[PET-OMat-S (machine-learned potential)] Ac3Si (space group P63/mmc) (remark: without LO-TO splitting): highest phonon wavenumber at q = 0 (without LO–TO splitting) = 163 cm-1
[PBE+D3(BJ)] ordered Ge0.25Si0.75O2 (space group C2), biaxially strained by +1.6% in the (001) plane, cell otherwise fixed: me* = 0.58 mₑ
[GFN1-xTB (tight binding)] h-BN (space group P63/mmc), +3% uniaxial strain parallel to [1-100]: theoretical band gap = 3.25 eV; vs experiment: unstrained BN (hexagonal, P63/mmc): band gap 6.4 eV (approximate)
[DFT (LDA)] ordered In0.5Al0.5N (space group P3m1): directional harmonic mean hole mass ⟨1/mh*⟩⁻¹ = 0.491 mₑ
[DFT (LDA)] Co3Ni2Si10 (space group Immm) (remark: doubtful: it includes the strain energy of another functional's geometry): formation energy per atom = -0.59 eV/atom
[DFT-PBE] AlV (space group P-6m2), +1.5% biaxial strain in the (0001) plane: D(E) averaged from about 0.2 eV below to about 0.2 eV above EF = 0.716 states/eV per atom, strain energy per atom = 6.464 meV per atom, mean in-plane normal stress in the tension-positive convention = 4.561 GPa
[rev-vdW-DF2] Zr4SSeTe6 (space group Pm): average distance from the Zr site to its 6 nearest neighbors = 2.851 Å
[DFT (LDA)] GeSi2N4 (space group Pm), -1% uniaxial strain parallel to [010]: maximum distance from Si to its first-shell neighbors = 1.765 Å, avg. transverse strain εT = 0.211 %
[DFT-PBEsol] Pt2MnGa (space group Fm-3m), keeping the Co2MnGa lattice: magnetic moment = 0.90 μB per atom
[hybrid DFT (HSE06)] YGaO3 (space group R-3c), keeping the YAlO3 lattice: theoretical lowest direct bandgap = 6.759 eV
[DFT-PBEsol] YNiC2 (space group Amm2): volume per atom = 11.8 Å³ per atom
[DFT (r2SCAN)] PtSe (space group P42/mmc): volume per atom = 21.6 Å³ per atom